We ran DD-PBE0 on HSE06 geometries on Bi replacing Y (BiY) in bixbyite yttria (charge +1, spin 1/2, on the Y site with 6 O at a mean 2.28 Å, about S6 symmetry, nucleus: Y with 6 O at 2.28 to 2.30 Å, 5.31 Å from the atom with the most spin, mean of 6 alike) (remark: this charge is never the stable one; the isotropic part lacks core polarization) and found that its ⁸⁹Y isotropic hyperfine coupling constant is -0.78 MHz and its ⁸⁹Y dipolar hyperfine coupling constant T (A∥ = A_iso + 2T) is -0.05 MHz.